Calculated properties

gold silver iodide (AuAgI2) in R3m, (11-20) facet, 9.1 Å thick film
functional: GGA-PBEsol
remark: doubtful: the cells may differ in a second way, such as a distortion that only some of them made, so their differences needn't come from the stated change
computed smallest valence-to-conduction band gap at the same k-point: 1.859 eV

lanthanum hafnium zirconium oxide (La4HfZr3O14) in R-3m, F incorporated on the O sublattice (next to 2 Zr), substituted fraction x = 1/28
functional: GGA-PBEsol
computed max. energy gap near EF: 2.804 eV
computed E_LUMO − E_HOMO: 0.562 eV

Zr3RuW2Si3, (010) film, about 12 Å thick ({10-10} on the underlying hexagonal axes), with Ti for the outermost Si
functional: revPBE
WF: 2.93 eV

ZrP2 in Pnma, (010) surface, 5.2 Å film
functional: GGA-PBEsol
surface energy γ: 1.47 J/m²

baddeleyite-type hafnium oxide, (001) facet, 7.9 Å thick film
functional: GGA-PBE
ionization energy: 7.18 eV

intermetallic Ti5Nb in Cm, (010) facet, 5.7 Å thick film
functional: GGA-PBE
nearest-neighbor distance averaged over all atoms: 2.703 angstrom
extent of the slab's atomic coordinates along the surface normal: 4.354 angstrom
closest atom–atom distance: 2.622 angstrom

SnPb5Ge6Si8 in Pm
functional: GGA-PBE
average nearest-neighbor distance around Sn (CN = 4): 2.618 angstrom
average nearest-neighbor distance around Pb (CN = 4): 2.685 angstrom

yttrium niobate (YNbO4) in P2/c, (001) facet, 10.5 Å thick film
functional: GGA-PBE
ionization energy: 7.01 eV

cobalt nickel tin sulfide (Co2NiSn2S2) in C2/m
functional: GGA-PBEsol
average nearest-neighbor distance around Ni (CN = 2): 2.152 angstrom
average nearest-neighbor distance around Co (CN = 2): 2.143 angstrom

zirconium tin platinum sulfide (Zr2SnPtS8) in C2/m, 2D sheet, 2 layers thick
functional: optB88-vdW
cleaving energy: 0.39 J/m²

LaSbTe in P4/nmm
functional: GGA-PBEsol
remark: doubtful
density of states N(E) averaged over approximately EF ± 0.4 eV: 0.221 states/eV per atom

scandium thallium selenide (ScTlSe2) in R-3m, (11-20) facet, 3.9 Å thick film
functional: GGA-PBEsol
ionization energy: 5.58 eV

Co3Ni3Sn4Te2S2 in Cm
functional: SevenNet-l3i5 (machine-learned potential)
remark: doubtful: it relaxed to a cell whose proportions differ from the given one's by over 8%
bulk elastic modulus: 57 GPa

ordered Ge0.5Si0.5O2 in P321
functional: SevenNet-l3i5 (machine-learned potential)
formation energy: -2.19 eV atom⁻¹

Ga3AsSb2 in I-4m2
functional: r²SCAN
cell parameter a: 4.237 angstrom
cell parameter along the c axis: 17.90 angstrom

ordered TiSi0.5Ge0.5, slab cut parallel to the (010) plane, thickness ≈ 7 Å, indices referred to the ordered cell
functional: rev-vdW-DF2
density of states N(E) averaged over approximately EF ± 0.2 eV: 0.813 states/eV per atom